Computed values

Ru2Co5Ni3 [P3m1]
functional: r²SCAN
ΔEf: 0.11 eV per atom

Pd2AuTl [P42/mmc]
functional: WC
D(E) averaged from about 0.4 eV below to about 0.4 eV above EF: 0.380 states/eV per atom

CrInTe4 [P2/m], -1.5% strain applied along the [010] axis
functional: HSE
remark: doubtful
energy relative to the unstrained structure: 1.855 meV per atom

Ru7Co [Fm-3m]
functional: HSE12
V/N: 12.8 Å³ per atom

Au7Al [Fm-3m]
functional: PET-OMat-S (machine-learned potential)
wavenumber of the lowest-lying optical phonon at the Brillouin zone centre (negative if imaginary): -26.38 1/cm

Hg2Mg2SSe3 [P3m1]
functional: GGA-PBEsol
ΔEf: -0.72 eV per atom

Au4B [R-3m], -0.8% biaxial strain in the (0001) plane
functional: r²SCAN
computed band gap: 0.00 eV

Nb3W4Mo [P4/mmm], -3% strain applied along the [110] axis
functional: TPSS
V/N: 16.4 Å³ per atom

Au8Ba2Bi3Sb [Pm]
functional: vdW-DF3-opt2
remark: doubtful: it includes the strain energy of another functional's geometry
ΔEf: -0.28 eV per atom

Cs2RbKCd4P4 [C2/m]
functional: GGA-PBEsol
V/N: 30.0 Å³ per atom

Fe6CoSi [P4/mmm], +1.5% biaxial strain in the (110) plane
functional: SevenNet-0 (machine-learned potential)
V/N: 11.4 Å³ per atom

stannite Cu2CdSnS4, uniaxial strain ∥ [100]: +1%, transverse dimensions constant
functional: MACE-MPA-0+D3(BJ) (machine-learned potential)
energy relative to the unstrained structure: 0.569 meV per atom
applied uniaxial stress (σ > 0 for tension): 0.870 GPa